First-principles data

[r²SCAN+U] VCa4O5 in I4/m: energy of the lowest non-ferromagnetic order relative to the ferromagnetic state = -26 meV per magnetic atom
[r²SCAN+U] Mn5O8 in C2/m: OER overpotential = 0.60 V, reaction Gibbs energy ΔG of the OH-to-O step = 1.83 eV, ΔG_OH* = 0.72 eV